{"compound": "intermetallic Y3Co2 (10-10)", "space_group": "P-3m1", "system": "film thickness 11.9 Å", "method": "DFT (PBEsol)", "E_surf [J/m^2]": 1.56}
{"compound": "intermetallic ScPtAgZn (110)", "space_group": "F-43m", "system": "film thickness 6.8 Å", "method": "DFT (PBEsol)", "E_surf [J/m^2]": 1.28}
{"compound": "intermetallic Ba8Ca (100)", "space_group": "I4/mmm", "system": "film thickness 6.4 Å", "method": "DFT (r2SCAN)", "E_surf [J/m^2]": 0.39}
{"compound": "Rh2S3", "space_group": "Pbcn", "system": "(010) surface, 6.0 Å film", "method": "DFT (PBEsol)", "E_surf [J/m^2]": 1.24}
{"compound": "KCaSbI6", "space_group": "P312", "system": "(11-20) surface, 7.8 Å film", "method": "hybrid DFT (HSE06)", "E_surf [J/m^2]": 0.12}
{"compound": "barium magnesium bismuth fluoride BaMgBiF", "space_group": "P4/nmm", "system": "(100) face, film thickness 13.9 Å", "method": "TM", "remark": "doubtful: it includes the strain energy of another functional's geometry", "E_surf [J/m^2]": 0.68}
{"compound": "intermetallic Hf2AgCu (110)", "space_group": "P4mm", "system": "film thickness 14.1 Å", "method": "DFT (r2SCAN)", "E_surf [J/m^2]": 1.85}
{"compound": "intermetallic RuRh2 (001)", "space_group": "I4/mmm", "system": "film thickness 5.7 Å", "method": "r²SCAN+SOC", "E_surf [J/m^2]": 2.46}